With harmonic transition-state theory on optB88-vdW//rev-vdW-DF2, we obtain for the dissociation of adsorbed CH3NCH into adsorbed CH3NC and H on the Co/Si-terminated CoSi(100) surface (remark: the same calculation in rev-vdW-DF2 missed its lab check on barriers) a log10(k1/s⁻¹), forward step, T = 200 °C of 4.9, a log10(k1/s⁻¹), forward step, T = 300 °C of 6.7, a log10(k1/s⁻¹), forward step, T = 400 °C of 7.9 and a log10 of the reverse rate constant in s⁻¹ at 300 °C, per site at unit coverages of 6.6.
With harmonic transition-state theory on optB88-vdW//rev-vdW-DF2, we obtain for *CH3C(CH3)OH → *CH3C(CH3)O + *H over Ru(0001) (remark: the same calculation in rev-vdW-DF2 missed its lab check on barriers) a log10(k1/s⁻¹), forward step, T = 200 °C of 7.0, a log10(k1/s⁻¹), forward step, T = 300 °C of 8.1, a log10(k1/s⁻¹), forward step, T = 400 °C of 8.9 and a log10 of the reverse rate constant in s⁻¹ at 300 °C, per site at unit coverages of 2.2.
Calculations on the reaction WOF4* + Si* → WOF3* + SiF* on Si-terminated tetragonal WSi2(112) with harmonic transition-state theory on RPBE//rev-vdW-DF2 yield a log10 of the forward rate constant in site⁻¹ s⁻¹ at 200 °C and unit coverages of 6.6, a log10 of the forward rate constant in site⁻¹ s⁻¹ at 300 °C and unit coverages of 7.6 and a log10 of the forward rate constant in site⁻¹ s⁻¹ at 400 °C and unit coverages of 8.4.
Calculations on the reaction Al(CH3)2Cl2* + Rh(PF3)2* → Rh(CH3)(PF3)2* + Al(CH3)Cl2* on Al/Rh-terminated RhAl(110) with harmonic transition-state theory on rev-vdW-DF2 (remark: this method missed its lab check on barriers) yield a log10 of the forward rate constant in site⁻¹ s⁻¹ at 200 °C and unit coverages of -3.4, a log10 of the forward rate constant in site⁻¹ s⁻¹ at 300 °C and unit coverages of -0.6, a log10 of the forward rate constant in site⁻¹ s⁻¹ at 400 °C and unit coverages of 1.3 and a log10 of the reverse rate constant in s⁻¹ at 300 °C, per site at unit coverages of 0.7.
With harmonic transition-state theory on rev-vdW-DF2, we obtain for the reaction acac* → CH3C(O)CHC(CH2)O* + H* on Co(0001) (acac: acetylacetonate) (remark: this method missed its lab check on barriers) a log10(k1/s⁻¹), forward step, T = 200 °C of 5.8, a log10(k1/s⁻¹), forward step, T = 300 °C of 7.1, a log10(k1/s⁻¹), forward step, T = 400 °C of 8.1 and a log10 of the reverse rate constant in s⁻¹ at 300 °C, per site at unit coverages of 5.2.
Calculations on the reaction Mo(EtCp)2* → Mo(cyclo[C(CH2CH2)CHCHCHCH])(EtCp)* + H* on Mo(110) with harmonic transition-state theory on rev-vdW-DF2 (remark: this method missed its lab check on barriers) yield a log10(k1/s⁻¹), forward step, T = 200 °C of 6.2, a log10(k1/s⁻¹), forward step, T = 300 °C of 7.3, a log10(k1/s⁻¹), forward step, T = 400 °C of 8.1 and a log10 of the reverse rate constant in s⁻¹ at 300 °C, per site at unit coverages of 2.9.
Calculations on the reaction Ir(PF3)3* → Ir(PF3)2* + PF3* on Ir(111) with harmonic transition-state theory on r²SCAN+rVV10//rev-vdW-DF2 (remark: the same calculation in rev-vdW-DF2 missed its lab check on barriers; no saddle, as the path falls straight to the products) yield a log10(k1/s⁻¹), forward step, T = 200 °C of 11.5, a log10(k1/s⁻¹), forward step, T = 300 °C of 11.6, a log10(k1/s⁻¹), forward step, T = 400 °C of 11.7 and a log10 of the reverse rate constant in s⁻¹ at 300 °C, per site at unit coverages of 8.2.
Calculations on the reaction Ni(CH2CHCH2)(Cp)* + H* → Ni(CH2CHCH2)* + CpH* on Ni(111) with harmonic transition-state theory on RPBE//rev-vdW-DF2 (remark: the path may rise further; a lower path, on which other bonds change too, may exist; only an estimate, as no saddle converged) yield a log10 of the forward rate constant in site⁻¹ s⁻¹ at 200 °C and unit coverages of 6.9, a log10 of the forward rate constant in site⁻¹ s⁻¹ at 300 °C and unit coverages of 7.8, a log10 of the forward rate constant in site⁻¹ s⁻¹ at 400 °C and unit coverages of 8.4 and a log10 of the reverse rate constant in s⁻¹ at 300 °C, per site at unit coverages of 2.0.
With harmonic transition-state theory on rev-vdW-DF2, we obtain for the reaction N2H4* → 2 NH2* on Rh(111) precovered with 2.0 CH2CHCH2 per nm² (1.01 nm² cell) (remark: this method missed its lab check on clean surfaces' barriers) a log10(k1/s⁻¹), forward step, T = 200 °C of 9.6, a log10(k1/s⁻¹), forward step, T = 300 °C of 10.0, a log10(k1/s⁻¹), forward step, T = 400 °C of 10.4 and a log10 of the reverse rate constant in s⁻¹ at 300 °C, per site at unit coverages of -2.5.
Calculations on the reaction Ni(CH3)Cl* → NiCl* + CH3* on Al/Ni-terminated NiAl(110) with harmonic transition-state theory on optB88-vdW//rev-vdW-DF2 (remark: the same calculation in rev-vdW-DF2 missed its lab check on barriers) yield a log10(k1/s⁻¹), forward step, T = 200 °C of 6.0, a log10(k1/s⁻¹), forward step, T = 300 °C of 7.1, a log10(k1/s⁻¹), forward step, T = 400 °C of 7.9 and a log10 of the reverse rate constant in s⁻¹ at 300 °C, per site at unit coverages of 11.1.
Calculations on COH(ads) → OH(ads) + C(ads) on Si-terminated Mo3Si(110) with harmonic transition-state theory on optB88-vdW//rev-vdW-DF2 (remark: the same calculation in rev-vdW-DF2 missed its lab check on barriers) yield a log10(k1/s⁻¹), forward step, T = 200 °C of 4.5, a log10(k1/s⁻¹), forward step, T = 300 °C of 5.9, a log10(k1/s⁻¹), forward step, T = 400 °C of 6.8 and a log10 of the reverse rate constant in s⁻¹ at 300 °C, per site at unit coverages of 1.1.
Calculations on the reaction Cu(hfac)(vtms)* → Cu(vtms)* + hfac* on Al-terminated θ-CuAl2(001) precovered with 21.9 Cu per nm² (1.83 nm² cell, hfac: hexafluoroacetylacetonate, vtms: vinyltrimethylsilane, SiC5H12) with harmonic transition-state theory on optB88-vdW//rev-vdW-DF2 (remark: the same calculation in rev-vdW-DF2 missed its lab check on clean surfaces' barriers; the surface itself rearranges; the layer rearranges into a lower form than its reference; it may split as it lands; the saddle has no imaginary mode on a rigid slab; counts from the reactant's rearranged layer; the layer is metastable; may be too fast, as any rise to the separated fragments isn't counted) yield a log10(k1/s⁻¹), forward step, T = 200 °C of 11.6, a log10(k1/s⁻¹), forward step, T = 300 °C of 11.7 and a log10(k1/s⁻¹), forward step, T = 400 °C of 11.8.
Calculations on the reaction CoCl2* + H* → CoCl* + HCl* on the Co/Si-terminated CoSi2(110) surface with harmonic transition-state theory on optB88-vdW//rev-vdW-DF2 (remark: the same calculation in rev-vdW-DF2 missed its lab check on barriers) yield a log10 of the forward rate constant in site⁻¹ s⁻¹ at 200 °C and unit coverages of -2.3, a log10 of the forward rate constant in site⁻¹ s⁻¹ at 300 °C and unit coverages of 0.8, a log10 of the forward rate constant in site⁻¹ s⁻¹ at 400 °C and unit coverages of 3.0 and a log10 of the reverse rate constant in s⁻¹ at 300 °C, per site at unit coverages of 2.1.
Calculations on loss of one Cl atom from adsorbed SiH3Cl to the surface, forming SiH3* and Cl*, on Si-terminated NbSi2(10-12) with harmonic transition-state theory on r²SCAN+rVV10//rev-vdW-DF2 (remark: the same calculation in rev-vdW-DF2 missed its lab check on barriers) yield a log10(k1/s⁻¹), forward step, T = 200 °C of 10.0, a log10(k1/s⁻¹), forward step, T = 300 °C of 10.4, a log10(k1/s⁻¹), forward step, T = 400 °C of 10.7, a log10 of the reverse rate constant in s⁻¹ at 300 °C, per site at unit coverages of 4.5 and a log₁₀ of the surface reaction probability per collision from the gas phase at 300 °C of 0.0.
Calculations on the reaction SiICH3* → CH3* + SiI* on Si-terminated TaSi2(10-12) with harmonic transition-state theory on rev-vdW-DF2 (remark: this method missed its lab check on barriers; the surface itself rearranges) yield a log10(k1/s⁻¹), forward step, T = 200 °C of 3.6, a log10(k1/s⁻¹), forward step, T = 300 °C of 5.1, a log10(k1/s⁻¹), forward step, T = 400 °C of 6.1 and a log10 of the reverse rate constant in s⁻¹ at 300 °C, per site at unit coverages of 2.0.
Calculations on SiI3OH(ads) → SiI3(ads) + OH(ads) on Si-terminated t-MoSi2(112) with harmonic transition-state theory on optB88-vdW//rev-vdW-DF2 (remark: the same calculation in rev-vdW-DF2 missed its lab check on barriers; only an estimate, as no saddle converged; further bonds break past the saddle) yield a log10(k1/s⁻¹), forward step, T = 200 °C of 12.7, a log10(k1/s⁻¹), forward step, T = 300 °C of 12.8, a log10(k1/s⁻¹), forward step, T = 400 °C of 12.9, a log10 of the reverse rate constant in s⁻¹ at 300 °C, per site at unit coverages of 1.1 and a log₁₀ of the surface reaction probability per collision from the gas phase at 300 °C of 0.0.
With harmonic transition-state theory on r²SCAN+rVV10//rev-vdW-DF2, we obtain for the reaction C2H4* → CH2CH* + H* on Al-terminated RuAl(100) (remark: the same calculation in rev-vdW-DF2 missed its lab check on barriers) a log10(k1/s⁻¹), forward step, T = 200 °C of 3.0, a log10(k1/s⁻¹), forward step, T = 300 °C of 4.7, a log10(k1/s⁻¹), forward step, T = 400 °C of 5.9, a log10 of the reverse rate constant in s⁻¹ at 300 °C, per site at unit coverages of 8.2 and a log₁₀ of the surface reaction probability per collision from the gas phase at 300 °C of -4.9.
With harmonic transition-state theory on rev-vdW-DF2, we obtain for the dissociation of adsorbed CH3NCH2 into adsorbed CH2NCH2 and H on the Ni/Si-terminated NiSi(111) surface (remark: this method missed its lab check on barriers) a log10(k1/s⁻¹), forward step, T = 200 °C of 2.6, a log10(k1/s⁻¹), forward step, T = 300 °C of 4.4, a log10(k1/s⁻¹), forward step, T = 400 °C of 5.6, a log10 of the reverse rate constant in s⁻¹ at 300 °C, per site at unit coverages of 3.1 and a log₁₀ of the surface reaction probability per collision from the gas phase at 300 °C of 0.0.
With harmonic transition-state theory on optB88-vdW//rev-vdW-DF2, we obtain for Ta(C2H5)Br4* dissociation to TaBr4* + C2H5* on Al3Ta(110)-Al (remark: the same calculation in rev-vdW-DF2 missed its lab check on barriers; the barrier may be too low, as DFT didn't follow the whole path) a log10(k1/s⁻¹), forward step, T = 200 °C of 11.2, a log10(k1/s⁻¹), forward step, T = 300 °C of 11.5, a log10(k1/s⁻¹), forward step, T = 400 °C of 11.7 and a log10 of the reverse rate constant in s⁻¹ at 300 °C, per site at unit coverages of 1.2.
Calculations on the reaction HfCl4* + Si* → HfCl3* + SiCl* on Si-terminated HfSi(210) (axes b < c < a) with harmonic transition-state theory on rev-vdW-DF2 (remark: this method missed its lab check on barriers; the barrier may be too low, as DFT didn't follow the whole path) yield a log10 of the forward rate constant in site⁻¹ s⁻¹ at 200 °C and unit coverages of -3.3, a log10 of the forward rate constant in site⁻¹ s⁻¹ at 300 °C and unit coverages of -0.5, a log10 of the forward rate constant in site⁻¹ s⁻¹ at 400 °C and unit coverages of 1.4 and a log10 of the reverse rate constant in s⁻¹ at 300 °C, per site at unit coverages of 3.7.
With harmonic transition-state theory on optB88-vdW//rev-vdW-DF2, we obtain for the reaction HfCp(NH)* → HfCpN* + H* on Hf/N-terminated HfN(100) (remark: the same calculation in rev-vdW-DF2 missed its lab check on barriers; the program warned about an electronic state; the barrier may be too low, as DFT didn't follow the whole path) a log10(k1/s⁻¹), forward step, T = 200 °C of 2.5, a log10(k1/s⁻¹), forward step, T = 300 °C of 4.3, a log10(k1/s⁻¹), forward step, T = 400 °C of 5.5 and a log10 of the reverse rate constant in s⁻¹ at 300 °C, per site at unit coverages of 6.9.
With harmonic transition-state theory on r²SCAN+rVV10//rev-vdW-DF2, we obtain for Ta(NH2)Br3_ad + H_ad → Ta(NH2)Br2_ad + HBr_ad on TaN(10-11) (ε phase, N-terminated) (remark: the same calculation in rev-vdW-DF2 missed its lab check on barriers; the surface itself rearranges; only an estimate, as no saddle converged) a log10 of the forward rate constant in site⁻¹ s⁻¹ at 200 °C and unit coverages of -53.7, a log10 of the forward rate constant in site⁻¹ s⁻¹ at 300 °C and unit coverages of -41.9, a log10 of the forward rate constant in site⁻¹ s⁻¹ at 400 °C and unit coverages of -33.7 and a log10 of the reverse rate constant in s⁻¹ at 300 °C, per site at unit coverages of -23.5.
Calculations on the reaction between RhCl(PF3)2 and SiCl3 adsorbates giving surface-bound Rh(PF3)2 and SiCl4 on the Si-terminated (011) face of MnP-structured RhSi (axes chosen so that b < a < c) with harmonic transition-state theory on rev-vdW-DF2 (remark: this method missed its lab check on barriers; further bonds break past the saddle) yield a log10 of the forward rate constant in site⁻¹ s⁻¹ at 200 °C and unit coverages of 0.2, a log10 of the forward rate constant in site⁻¹ s⁻¹ at 300 °C and unit coverages of 2.4, a log10 of the forward rate constant in site⁻¹ s⁻¹ at 400 °C and unit coverages of 4.0 and a log10 of the reverse rate constant in s⁻¹ at 300 °C, per site at unit coverages of 9.5.
With harmonic transition-state theory on RPBE//rev-vdW-DF2, we obtain for the reaction C2H4* → 2 CH2* on Si/Ti-terminated C54-TiSi2(131) (axes a < b < c) a log10(k1/s⁻¹), forward step, T = 200 °C of -1.8, a log10(k1/s⁻¹), forward step, T = 300 °C of 0.9, a log10(k1/s⁻¹), forward step, T = 400 °C of 2.8, a log10 of the reverse rate constant in s⁻¹ at 300 °C, per site at unit coverages of -1.5 and a log₁₀ of the surface reaction probability per collision from the gas phase at 300 °C of -11.2.
With harmonic transition-state theory on RPBE//rev-vdW-DF2, we obtain for CH3NC(CH3)(O)NCH3* → Me-amd* + O* on the Cu(111) surface (Me-amd: N,N'-dimethylacetamidinate) a log10(k1/s⁻¹), forward step, T = 200 °C of 10.6, a log10(k1/s⁻¹), forward step, T = 300 °C of 11.1, a log10(k1/s⁻¹), forward step, T = 400 °C of 11.4 and a log10 of the reverse rate constant in s⁻¹ at 300 °C, per site at unit coverages of -2.8.
With harmonic transition-state theory on optB88-vdW//rev-vdW-DF2, we obtain for CH2CHC(ad) → CHCHC(ad) + H(ad) on β-Mo2N(001) (Mo/N-terminated) (remark: the same calculation in rev-vdW-DF2 missed its lab check on barriers; the program warned about an electronic state) a log10(k1/s⁻¹), forward step, T = 200 °C of -2.0, a log10(k1/s⁻¹), forward step, T = 300 °C of 0.7 and a log10(k1/s⁻¹), forward step, T = 400 °C of 2.6.
With harmonic transition-state theory on optB88-vdW//rev-vdW-DF2, we obtain for the elementary step Al(CH3CH(CH2)CH3)2(Me-amd)* → Al(CH3CH(CH2)CH3)2* + Me-amd* on the mixed Al/Sc termination of Al3Sc(111) (Me-amd: N,N'-dimethylacetamidinate) (remark: the same calculation in rev-vdW-DF2 missed its lab check on barriers) a log10(k1/s⁻¹), forward step, T = 200 °C of 10.2, a log10(k1/s⁻¹), forward step, T = 300 °C of 10.6, a log10(k1/s⁻¹), forward step, T = 400 °C of 10.9, a log10 of the reverse rate constant in s⁻¹ at 300 °C, per site at unit coverages of 6.4 and a log₁₀ of the surface reaction probability per collision from the gas phase at 300 °C of 0.0.
With harmonic transition-state theory on r²SCAN+rVV10//rev-vdW-DF2, we obtain for H abstraction from adsorbed cyclo[CH2CH2CH2CHCH] giving adsorbed cyclo[CH2CH2CHCHCH] and adsorbed H on Ni-terminated δ-Ni2Si(100) (b < a < c setting) (remark: the same calculation in rev-vdW-DF2 missed its lab check on barriers) a log10(k1/s⁻¹), forward step, T = 200 °C of 5.6, a log10(k1/s⁻¹), forward step, T = 300 °C of 7.0, a log10(k1/s⁻¹), forward step, T = 400 °C of 7.9, a log10 of the reverse rate constant in s⁻¹ at 300 °C, per site at unit coverages of 9.3 and a log₁₀ of the surface reaction probability per collision from the gas phase at 300 °C of 0.0.
Calculations on the dissociation of adsorbed CCN into adsorbed C2 and N on the Al/Co-terminated CoAl(110) surface with harmonic transition-state theory on r²SCAN+rVV10//rev-vdW-DF2 (remark: the same calculation in rev-vdW-DF2 missed its lab check on barriers; the slab's lower magnetic state isn't used) yield a log10(k1/s⁻¹), forward step, T = 200 °C of -3.3, a log10(k1/s⁻¹), forward step, T = 300 °C of -0.7 and a log10(k1/s⁻¹), forward step, T = 400 °C of 1.2.
Calculations on the reaction acac* → CH3C(O)CHC(CH2)O* + H* on Si-terminated IrSi(011) (axes b < a < c) (acac: acetylacetonate) with harmonic transition-state theory on rev-vdW-DF2 (remark: this method missed its lab check on barriers) yield a log10(k1/s⁻¹), forward step, T = 200 °C of 10.2, a log10(k1/s⁻¹), forward step, T = 300 °C of 10.8, a log10(k1/s⁻¹), forward step, T = 400 °C of 11.3 and a log10 of the reverse rate constant in s⁻¹ at 300 °C, per site at unit coverages of 7.6.
Calculations on the reaction Al(C2H5)I2* → AlI2* + C2H5* on Al-terminated γ-TiAl(110) with harmonic transition-state theory on r²SCAN+rVV10//rev-vdW-DF2 (remark: the same calculation in rev-vdW-DF2 missed its lab check on barriers; the saddle has no imaginary mode on a rigid slab; the slab's lower magnetic state isn't used) yield a log10(k1/s⁻¹), forward step, T = 200 °C of 9.7, a log10(k1/s⁻¹), forward step, T = 300 °C of 10.1, a log10(k1/s⁻¹), forward step, T = 400 °C of 10.4, a log10 of the reverse rate constant in s⁻¹ at 300 °C, per site at unit coverages of 11.4 and a log₁₀ of the surface reaction probability per collision from the gas phase at 300 °C of 0.0.
With harmonic transition-state theory on RPBE//rev-vdW-DF2, we obtain for the elementary reaction Ti(CH3C(CH2)CH3)(CH3)Cl2* → Ti(CH3)Cl2* + CH3C(CH2)CH3* on the Al termination of Al3Ti(110) (remark: the saddle is mainly another motion than the bond's breaking) a log10(k1/s⁻¹), forward step, T = 200 °C of 4.6, a log10(k1/s⁻¹), forward step, T = 300 °C of 6.0, a log10(k1/s⁻¹), forward step, T = 400 °C of 7.0 and a log10 of the reverse rate constant in s⁻¹ at 300 °C, per site at unit coverages of 0.8.